Calculated properties

HSE run on magnesium dihydride (MgH2) (Fm-3m, #225) (remark: doubtful: it includes the strain energy of another functional's geometry) finished: energy difference ΔE vs. the rutile-type polymorph = 117.9 meV atom⁻¹
PBEsol+D3(BJ) run on sellaite (magnesium difluoride), input structure in space group 58, Pnnm finished: energy difference ΔE vs. the rutile-type polymorph = 0.00 meV atom⁻¹